DFT results

Crystal; System; Method; Remark; Energy separation from the monolayer WS₂ VBM up to the (-2/-3) transition level [eV]
missing sulfur atom with 2 added fluorine atoms near the monolayer-WS₂/amorphous-HfO₂ interface; 1.5 Å from interface 1 in monolayer WS₂; r2SCAN+rVV10; "one site in one model; one charge is only metastable; a nearby site is lower; a lower state of another sort isn't counted; includes a wider rearrangement of the stack; the same calculation in HSE06 missed its lab check"; 2.13